[r2SCAN + T-matrix] aluminum nitride, Zn interstitial defect, neutral charge state (remark: not checked against measurements): frequency of the lowest phonon-scattering resonance, sharp or broad, determined from scattering phase shifts = 2.6 THz
[DD-PBE0 on HSE06 geometries] zircon-type ZrSiO4, complex formed by a Zr monovacancy and P on the Si site, charge 0, spin 1/2, about C1 symmetry, nucleus: Zr with 8 O at 1.97 to 2.38 Å, 2.38 Å from the atom with the most spin (remark: this charge is never the stable one; the isotropic part lacks core polarization): ⁹¹Zr anisotropic hyperfine coupling constant b (A∥ = a + 2b) = 0.32 MHz